At the DFT (LDA) level, ordered Si0.5Ge0.5 [Pmm2] shows a theoretical smallest direct gap of 0.579 eV.
At the PBE0@PBE level, the (001) surface of BiS2 [C2/m] (22.0 Å film) shows an ionization potential of 5.8 eV.
At the DFT-PBE level, the (100) surface of tetragonal WSi2 [I4/mmm] (9.7 Å film) shows a density of states within about 0.2 eV of the Fermi level of 0.527 states/eV per atom.
According to DFT-PBE, zinc-blende ZnS has a static dielectric constant of 10. In experiments on it, the static permittivity is 8.2 (cubic, single crystal, free (constant stress)).